Simulation summary

With ωB97M-V//r²SCAN+rVV10, we obtain for the reaction OH* + OctSH → C8H17S* + H2O (OctSH = 1-octanethiol) on methyl-functionalized amorphous SiO₂ (model of SiOCH) with 2.8 Si-CH₃/nm² and 1.4 OH/nm² (in-plane cell area 2.90 nm²) (remark: not checked against measurements; one patch of a glass that a learned potential made; the slab may have a lower form) an energy change of reaction from isolated reactants to adsorbed products of -0.13 eV, a ΔE_r for non-interacting reactants going to non-interacting products of 0.02 eV and an energy of desorption of the volatile product of 0.15 eV.
Calculations on a Hf atom (bonded to 7 O at 2.08 to 2.29 Å; 4.8 Å into the amorphous HfO2 from the interface) in a stack of bilayer of a-HfO₂ on top of a-InGa₃Zn₂O₈ with HSE06 ΔSCF (remark: atoms' shifts narrowly missed their lab check; one small model of the interface; the frozen core made Hf's shifts 21% too large in test molecules) yield a Hf 4f chemical shift from the average binding energy in the bulk-like region of the amorphous HfO₂ of -0.15 eV.